We ran HSE06 hybrid DFT on NbIr2 (Fd-3m) and found that its bulk modulus K is 317 GPa.
We ran PBEsol+D3 on rhombohedral RbLaS2 (#166) and found that its electron band mass is 0.60 m₀.
When Sr2ScAuO6 (Fm-3m) is calculated with PBEsol0, the theoretical minimum direct band gap is 3.933 eV.
We ran MACE-MPA-0 (machine-learned potential) on cubic LaSn (#221) and found that its E_form is -0.68 eV per atom.
We ran DFT (PBEsol) on monoclinic Ti2W2CoPt3Si8 (#12) and found that its V/N is 14.1 Å³ per atom.
We ran PET-OMat-S (machine-learned potential) on α-aluminum (under +1.12% shear between [001] and [110]) and found that its strain energy E_s is 0.204 meV atom⁻¹ and its tangential stress is 0.351 GPa.
When NaLaRuH6 (F-43m) is calculated with WC (remark: without LO-TO splitting), the highest-frequency Γ mode without LO–TO splitting is 1795 cm⁻¹.
When Ta2VO6 (P42/mnm) (+3% biaxial strain in the (001) plane) is calculated with WC (remark: not the ground state), the net spin moment is 0.33 Bohr magnetons per atom.